Computed values

DFT-PBEsol gives tetragonal SnTiO<sub>4</sub> (space group I-4m2, #119) a lattice thermal conductivity perpendicular to the c axis at 300 K of 11.78 W/mK and a lattice thermal conductivity κ<sub>L</sub> along c at 300 K of 4.655 W/mK.
DFT (r2SCAN) gives trigonal Al<sub>5</sub>InN<sub>6</sub> (space group P31m, #157) (remark: doubtful) a lattice thermal conductivity perpendicular to the c axis at 300 K of 81.32 W/mK.